Sc2Ta2BC2 (space group P1); vdW-DF-cx; electronic DOS in a window of about ±0.4 eV centered on the Fermi energy 0.418 states/eV per atom
IrAlO4 (space group Cmmm); HSEsol; electronic DOS in a window of about ±0.4 eV centered on the Fermi energy 0.284 states/eV per atom
Ge2Si7C3 (space group Cm); optB88-vdW; electronic DOS in a window of about ±0.4 eV centered on the Fermi energy 0.111 states/eV per atom
HfZr3STe7 (space group P3m1), (0001)-plane biaxial strain: +0.8%; optB88-vdW; electronic DOS in a window of about ±0.4 eV centered on the Fermi energy 0.315 states/eV per atom
Heusler VRu2Ga; BLYP; electronic DOS in a window of about ±0.4 eV centered on the Fermi energy 0.361 states/eV per atom
HfZrTi6N8 (space group Fmmm), +4.5% [100]/[010] shear strain; DFT (LDA); electronic DOS in a window of about ±0.4 eV centered on the Fermi energy 0.402 states/eV per atom
Cu4AlInS6 (space group Cm), uniaxial strain ε = -2% along [001]; DFT-HSE06; electronic DOS in a window of about ±0.4 eV centered on the Fermi energy 0.402 states/eV per atom; strain-induced change in total energy 1.611 meV per atom; σ (uniaxial, tension positive) -1.304 GPa
CoPt6Fe5 (space group Cmmm), at 10 GPa; OFR2; electronic DOS in a window of about ±0.4 eV centered on the Fermi energy 0.680 states/eV per atom; spin polarisation of the electronic states near the Fermi level -34.23 %; maximum site-projected spin moment 2.969 Bohr magnetons
Sb2AsTe (space group C2/m), +1.5% shear strain between [010] and [100]; HISS; electronic DOS in a window of about ±0.4 eV centered on the Fermi energy 0.482 states/eV per atom; strain-induced change in total energy 0.604 meV per atom; shear stress σs 0.390 GPa
SrRuFeO6 (space group P-31m); rev-vdW-DF2 (remark: not the ground state); electronic DOS in a window of about ±0.4 eV centered on the Fermi energy 0.463 states/eV per atom; spin polarisation of the electronic states near the Fermi level -14.63 %; maximum site-projected spin moment 2.172 Bohr magnetons
Sc2MnAgC (space group P4/mmm); MVS; electronic DOS in a window of about ±0.4 eV centered on the Fermi energy 0.492 states/eV per atom; maximum site-projected spin moment 3.538 Bohr magnetons
V9Se8 (space group P1); DFT-r2SCAN; electronic DOS in a window of about ±0.4 eV centered on the Fermi energy 0.609 states/eV per atom
HfTa2TiO8 (space group P2/m), external pressure of 7.5 GPa; DFT-PBEsol; electronic DOS in a window of about ±0.4 eV centered on the Fermi energy 0.391 states/eV per atom; spin polarisation of the electronic states near the Fermi level 36.05 %; maximum site-projected spin moment 0.533 Bohr magnetons
V3As2 (space group P4/m); DFT-PBEsol; electronic DOS in a window of about ±0.4 eV centered on the Fermi energy 0.817 states/eV per atom; spin polarisation of the electronic states near the Fermi level 9.86 %; maximum site-projected spin moment 0.896 Bohr magnetons
TiRu6Ge6 (space group P6/mmm); DFT-r2SCAN; electronic DOS in a window of about ±0.4 eV centered on the Fermi energy 0.671 states/eV per atom; spin polarisation of the electronic states near the Fermi level -20.90 %; maximum site-projected spin moment 0.723 Bohr magnetons
W4BC (space group P2/c), (100)-plane biaxial strain: +0.75%; DFT-PBEsol; electronic DOS in a window of about ±0.4 eV centered on the Fermi energy 0.436 states/eV per atom; strain-induced change in total energy 2.137 meV per atom; average in-plane stress (σxx + σyy)/2 (tensile > 0) 3.790 GPa
Y8Te3 (space group C2/m), ε_biax = +2% in the (100) plane, all other strains zero; DFT-r2SCAN; electronic DOS in a window of about ±0.4 eV centered on the Fermi energy 0.975 states/eV per atom; strain-induced change in total energy 9.562 meV per atom; average in-plane stress (σxx + σyy)/2 (tensile > 0) 2.394 GPa
HfTiSn2Se2Te6 (space group P1); rVV10 (remark: doubtful: it relaxed to a cell whose proportions differ from the given one's by over 8%); electronic DOS in a window of about ±0.4 eV centered on the Fermi energy 0.552 states/eV per atom
Pd3Ge (space group I4/mcm), external pressure of 9 GPa; DFT-PBEsol (remark: doubtful: the average over energy may be far from the value at the Fermi level itself, and can even change the other way); electronic DOS in a window of about ±0.4 eV centered on the Fermi energy 0.313 states/eV per atom
Nb7Rh6 (space group R-3m); DFT-PBEsol; electronic DOS in a window of about ±0.4 eV centered on the Fermi energy 0.882 states/eV per atom
ScICl (space group P1); DFT (LDA) (remark: doubtful: the average over energy may be far from the value at the Fermi level itself, and can even change the other way); electronic DOS in a window of about ±0.4 eV centered on the Fermi energy 0.690 states/eV per atom
Hf2Sn3Se10 (space group C2/m); vdW-DF2; electronic DOS in a window of about ±0.4 eV centered on the Fermi energy 0.270 states/eV per atom
Y3ScGa2Se6 (space group Cm), +1.6% biaxial strain in the (100) plane; HISS; electronic DOS in a window of about ±0.4 eV centered on the Fermi energy 0.390 states/eV per atom; strain-induced change in total energy 4.241 meV per atom; average in-plane stress (σxx + σyy)/2 (tensile > 0) 1.709 GPa
ZrRuSi (space group P21/m); DFT-r2SCAN; electronic DOS in a window of about ±0.4 eV centered on the Fermi energy 0.554 states/eV per atom; E − E(P-62m) 61.91 meV per atom